* Mg2Au2Ag [P4/mbm]: HSE06 calculated energy band gap 0.00 eV
* YIrZn [Cmcm], (100) surface, 4.1 Å film: r2SCAN calculated energy band gap 0.00 eV
* Ca4PtAu [P4/mmm], (101) surface, 8.1 Å slab: r2SCAN+D3(BJ) calculated energy band gap 0.00 eV
* SbTeSe [C2/m], (100) surface, 6.3 Å film: HSE06 calculated energy band gap 0.00 eV